DFT results

| compound | symmetry | system | functional | remark | result | measured |
|---|---|---|---|---|---|---|
| SrPtGe3 (strontium platinum germanide) | No. 107 | [001] axis strained uniaxially by +3.6% | DFT (PBEsol) | - | calculated energy band gap 0.00 eV | unstrained SrPtGe3 (BaNiSn3 type, I4mm): band gap 0 eV (a metal, no gap) |
| BeCuAuSiSe4 | No. 82 | - | DFT (PBEsol) | - | Debye temperature (elastic) 243.1 K | - |
| BaSrCaWO6 | F-43m | - | GLLB-SC | - | calculated lowest direct bandgap 5.273 eV | - |
| Fe4Ag5 | I4/mmm | on the lattice of Fe4Pt5 | r2SCAN meta-GGA | without LO-TO splitting | top zone-centre optical mode 302 1/cm | - |